Calculated properties

r2SCAN meta-GGA gives the tetragonal (P42/nmc) phase of ZrO₂ doped with Ba on 3.12% of cation sites, with 1.56% of the O sites vacant for charge compensation (clamped to the polar phase's (001) plane at 0% biaxial strain, in its own lowest orientation, one quasi-random Zr31BaO63 cell) (remark: not checked against measurements; the tetragonal cell is distorted, and is tetragonal only on average) a mean optical permittivity of 4.97.
HSE06 hybrid DFT gives N on O's site in a stack of amorphous SiO₂ between TiN(001) electrodes with 1.7 more O per nm² (1.9 Å from the electrode's outer plane at interface 1, at a site bonded to 2 Si + 1 Ti, 8.6×10¹³ per cm²) (remark: one site in one model; not checked against measurements) a formation energy at the electrode's Fermi level (against N2 molecules and O2 molecules) of 2.83 eV.
transition-state theory on RPBE with PBEsol's prefactor gives a single Mo adatom on Ru(0001) with Al in a quarter of its top layer (remark: not checked against measurements; the added element's arrangement is assumed) a rate per path of hopping in the easiest direction (25 °C) of 1.2e-09 s⁻¹, a rate per path of hopping in the easiest direction (100 °C) of 2.5e-05 s⁻¹, a rate per path of hopping in the easiest direction (250 °C) of 2.0 s⁻¹ and a rate per path of hopping in the easiest direction (400 °C) of 1100 s⁻¹.
rev-vdW-DF2 predicts that O₂ on Si/Ti-terminated Ti₅Si₃(0001) (remark: the program warned about an electronic state; some starts fell apart, so it may be short-lived) has a zero-point energy change on adsorption of 0.05 eV, a net Bader charge on the adsorbate of -1.30 e, a work function change on adsorption (one adsorbate per 1.44 nm²) of 0.41 eV and a highest harmonic wavenumber of the adsorbate of 815 cm-1.
r²SCAN + dilute-defect thermodynamics predicts that a Rh vacancy defect in rhodium silicide (space group Pnma, no. 62) (remark: this method missed its lab check on diffusion in compounds) has an effective (Arrhenius) formation energy at 300 °C (stoichiometric crystal) of 2.16 eV, an effective (Arrhenius) formation energy at 300 °C (0.2 at.% excess Rh) of 3.77 eV and an effective (Arrhenius) formation energy at 300 °C (0.2 at.% excess Si) of 0.67 eV.
DFT (PBEsol) predicts that wurtzite GaN with Zn on 4.17% of the cation sites and Nb on 2.08% of the cation sites (stress-free, one quasi-random Ga45Zn2NbN48 cell) (remark: not checked against measurements) has a lattice constant a of 3.192 Å and a lattice constant c of 5.193 Å.
transition-state theory on r²SCAN+rVV10 predicts that the reaction O-H* + HfCl4 → O-HfCl3* + HCl at a full inhibitor layer of aniline (bound by aniline + OH* → C6H6N* + H2O; 4.2 per nm²) on a-HfO₂ (6.7 OH/nm²) (1.19 nm² cell, gas at 10 Pa) (remark: not checked against measurements; one patch of a glass that a learned potential made; with estimated vibrations) has a log10 of the rate constant of desorption of the gaseous product in s⁻¹ (250 °C) of 12.5 and a log10 of the reaction probability per collision (250 °C) of -10.9.
HSE06 hybrid DFT predicts that a substitutional Li impurity at the Zn site neighboring H in an interstitial position in IGZO (space group P2/m, no. 10) (Ga and Zn ordered in rows, charge +1, spin 1/2, about C1 symmetry, nucleus: Li with 1 H at 1.82 Å and 5 O at 1.85 to 2.21 Å, part of the defect, 2.01 Å from the atom with the most spin) has a principal ⁷Li hyperfine value (smallest in size) of 1.80 MHz, a principal ⁷Li hyperfine value (middle in size) of -5.20 MHz and a principal ⁷Li hyperfine value (largest in size) of -6.04 MHz.
r²SCAN+rVV10 gives a C atom (in C5H9N2, which has no bond to the surface; bonded to H, C and N; one of 2 alike) of reacted 1,3-dimethylimidazol-2-ylidene (turned into C5H9N2 (with H from the slab, with no bond to the surface)) on 4H-SiC(0001), with one OH on each top Si atom (coverage 1.02 per nm²) (remark: an idealized termination; other products may be lower) a bond length C-H of 1.08 Å, a bond length C-C of 1.36 Å, a bond length C-N of 1.38 Å and a height above the adsorbate-free surface's top heavy atom of 4.0 Å.
HISS predicts that the O-site N dopant in amorphous InGaZnO (In/Ga/Zn = 4/2/3) (remark: a learned potential made the glass; not checked against measurements, and a related check on crystals missed; the sites that gave a value needn't be typical) has a standard deviation over sites of the reaction energy of filling the O vacancy (from ½N2, charge +2 when empty and -1 when filled, Fermi level at the conduction band minimum) of 0.92 eV.
r2SCAN meta-GGA gives Cl on the Cu sublattice at the metastable structure of the Σ5 (310)[001] symmetric tilt boundary in θ-CuAl₂ (one solute atom per 0.91 nm²) (remark: not checked against measurements; a lower structure may exist; the solute relaxes over 1 Å off that site) a segregation energy from a substitutional site in bulk CuAl2 (negative if bound) (most stable site) of -1.83 eV.
HSE06 on r²SCAN+rVV10 geometries predicts that Sr/F co-substituted rutile TiO₂ (1 Ti-site Sr and 2 O-site F per 8 f.u.) (lowest arrangement found, stress-free, space group Imm2) (remark: not checked against measurements) has a theoretical band gap of 4.20 eV.
r²SCAN+rVV10 predicts that the reaction Cu(CH3COO)* → Cu(CH3COO)(g) at the added Cu atom (originally bonded to 3 Cu) on Cu(111) with an adatom (1.37 nm² cell) (remark: not checked against measurements) has a desorption energy of the etch product of 3.44 eV.
r²SCAN+rVV10 predicts that the reaction Al* + 3 F* + 3 HCl(g) → Al vacancy + AlCl3(g) + 3 HF(g) at a top Al atom (originally bonded to 3 O and 3 F) on α-Al₂O₃(0001) slab with a fluorinated surface holding 15.3 F per nm² (1.37 nm² cell) (remark: this method missed its lab check on which materials etch) has an overall reaction energy per atom removed of 5.53 eV.
PBEsol + Landauer transport gives the Σ43 (335)[1-10] symmetric tilt grain boundary in fcc Al (remark: the same calculation in r2SCAN missed its lab check) a specific resistance of 0.295 fΩ m², a mean electron reflection probability of 30.4 % and a Landauer conductance per area of 1.032 ×10¹⁵ S/m².
ωB97X-D3(BJ) predicts that gaseous Sn(NH2)4⁺ (doublet, cation of: tetraamidotin) has a Hirshfeld charge on the Sn atom of 0.82 e, a least positive Hirshfeld charge on one amido ligand of -0.06 e, a most positive Hirshfeld charge on one amido ligand of 0.36 e, a Hirshfeld spin population on the Sn atom of 0.03, a lowest Hirshfeld spin population on one amido ligand of 0.02 and a highest Hirshfeld spin population on one amido ligand of 0.95.
r2SCAN meta-GGA gives an O atom (bonded to 2 Ga and 2 Zn; 3.47 Å from the defect) at an O vacancy holding one H (charge +1; as H on metal; the missing O was bonded to 2 Ga and 2 Zn; nearest metals Zn at 1.6 Å, Zn at 1.9 Å, Ga at 3.1 Å, Zn at 3.1 Å and Ga at 3.2 Å) in amorphous gallium zinc oxide with an atomic Ga:Zn ratio of 1:1 (remark: not checked against measurements; a learned potential made the glass; includes a lasting rearrangement of the glass; without the cell's charged background, about 0.2 eV higher per unit of positive charge; with the core hole its sign may differ) an initial-state O 1s binding-energy shift (relative to its element's mean in the defect-free film) of 0.28 eV and an initial-state O 1s binding-energy shift (relative to the same atom without the defect) of 0.17 eV.
HSE06 ΔSCF on r²SCAN+rVV10 geometries gives a C atom (in C7H10HfN; bonded to 3 H and N) of the adsorbed product of the step O-Hf(C5H5)(NMe2)2* → O-Hf(C5H5)(NMeCH2)* + HNMe2 (earlier: HfCp(NMe2)3 binds at O-H and loses NMe2 as HNMe2) on α-cristobalite SiO2(101) with 4.9 single silanols per nm² (coverage 0.61 per nm²) (remark: its lab check passed, but had no case like this; the product may have lower forms) a core-level C 1s binding energy (from the vacuum level of the adsorbate-free surface, calibrated to one measured line) of 290.43 eV.
PBEsol + Boltzmann transport with a constant mean free path gives HfCuSi (space group Pnma, no. 62) (r2SCAN structure, axes b < a < c) (remark: not checked against measurements) a transverse orbital magnetoresistance Δρ/ρ (averaged over three axes, with field times mean free path at 100 T nm) of 1.5 %, a transverse orbital magnetoresistance Δρ/ρ (averaged over three axes, with field times mean free path at 1000 T nm) of 45 %, a longitudinal orbital magnetoresistance Δρ/ρ (averaged over three axes, with field times mean free path at 100 T nm) of 0.96 % and a longitudinal orbital magnetoresistance Δρ/ρ (averaged over three axes, with field times mean free path at 1000 T nm) of 26 %.
ωB97M-V//ωB97X-D3(BJ) predicts that C₂F₃Cl⁻(g) → CFCl(g) + CF₂⁻(g) (parent molecule: chlorotrifluoroethylene) (remark: not checked against measurements) has a dissociation energy at 0 K of 3.48 eV.
r²SCAN+rVV10 gives Hf₀.₅Zr₀.₅O₂:Ce (Pca2₁, Ce on 6.25% of cation sites) (stress-free, one quasi-random Hf15Zr15Ce2O64 cell) an effective coordination number of O of 3.4 and a mean bond length of O of 2.145 Å.
PBE0-D3(BJ) predicts that the gas-phase reaction GaBr3 + HF → GaFBr2 + HBr has a reaction enthalpy at 298 K of 47.7 kJ/mol and a reaction entropy at 298 K and 1 bar of 15 J/(mol K).
rev-vdW-DF2 predicts that the reaction cyclo[CH(SiI3)CHCHCHCH]* → cyclo[CH(SiI2)CHCHCHCH]* + I* on Si-terminated TiSi(210) (axes b < c < a) (remark: the saddle is mainly another motion than the bond's breaking) has a Si-I distance in the transition state (breaking bond) of 2.99 Å, a magnitude of the transition state's imaginary frequency (rigid slab) of 11 cm-1, a net Bader charge on the adsorbate in the transition state of -0.84 e and a zero-point correction to the forward barrier of -0.01 eV.
ωB97M-V//ωB97X-D3(BJ) predicts that the gas-phase dissociation InMe(PH3) → InMe + PH3 (remark: not checked against measurements) has a bond dissociation energy at 0 K of 0.13 eV.